Calculated properties

Task: estimate the SevenNet-0 (machine-learned potential) result for PdZr2Si2 [Immm, no. 71].
Answer: volume per atom 17.2 Å^3/atom

Q: What does GAM give for the (110) surface of beta-RbCrCl3 [C2/m] (12.0 Å film) (remark: not the ground state; doubtful: it includes the strain energy of another functional's geometry)?
A: The specific surface energy is 0.09 J/m2.

Task: estimate the r2SCAN+D3(BJ) result for a 2D sheet of ordered NiSe1.5S0.5 [C2/m, no. 12] (1L) (remark: doubtful: the gap is so narrow that the bands may be crossed or inverted).
Answer: calculated band gap 0.14 eV

Q: What does PBEsol give for neutral Al on the Cu site (6-fold site) in AlCuLu [P31m, no. 157] (27 atoms/cell)?
A: The N(E) within ~0.4 eV of E_F is 0.432 states/eV per atom.